Task: estimate the PET-OMAD-S (machine-learned potential) result for a Lu<sub>Ag</sub><sup>0</sup> center in monoclinic Ag<sub>4</sub>Lu [C2/m] (30-atom cell, Ag-rich).
Answer: ΔE<sub>f</sub> 0.96 eV

Task: estimate the DFT (PBEsol) result for a V<sub>Mo</sub><sup>0</sup> center in cubic Fe<sub>4</sub>MoPt [F-43m] (24-atom cell, from the pure elements) (remark: doubtful).
Answer: ΔE<sub>f</sub> 3.78 eV

Task: estimate the r2SCAN+SOC result for a Hf<sub>Ga</sub><sup>0</sup> center in rhombohedral Al<sub>3</sub>GaHf<sub>2</sub> [R-3m] (24-atom cell, from the pure elements).
Answer: ΔE<sub>f</sub> 1.91 eV

Q: What does MACE-MPA-0 (machine-learned potential) give for a V<sub>Ga</sub><sup>0</sup> center in monoclinic Ag<sub>2</sub>Ga<sub>2</sub>STe<sub>3</sub> [C2] (32-atom cell, from the pure elements)?
A: The ΔE<sub>f</sub> is 2.11 eV.

Q: What does DFT (r2SCAN) give for a F<sub>i</sub><sup>0</sup> center in orthorhombic K<sub>3</sub>NbO<sub>9</sub>Ta<sub>2</sub> [Cmmm] (30-atom cell, from the pure elements)?
A: The ΔE<sub>f</sub> is 0.89 eV.

Q: What does r2SCAN+rVV10 give for a Sc<sub>In</sub><sup>0</sup> center in rhombohedral GaIn<sub>2</sub>N<sub>5</sub>Sc<sub>2</sub> [R-3m] (30-atom cell, from the pure elements) (remark: doubtful: it includes the strain energy of another functional's geometry)?
A: The ΔE<sub>f</sub> is -4.40 eV.

Q: What does MACE-MPA-0 (machine-learned potential) give for a neutral Co-on-Sb antisite (next to 2 Co) in RhCo3Sb12 [R-3] (32-atom cell, from the pure elements)?
A: The ΔE<sub>f</sub> is 2.89 eV.

Task: estimate the hybrid DFT (HSE06) result for a V<sub>Zr</sub><sup>0</sup> center in trigonal Al<sub>3</sub>Co<sub>2</sub>PdZr<sub>3</sub> [P31m] (27-atom cell, from the pure elements) (remark: doubtful: it includes the strain energy of another functional's geometry).
Answer: ΔE<sub>f</sub> 4.14 eV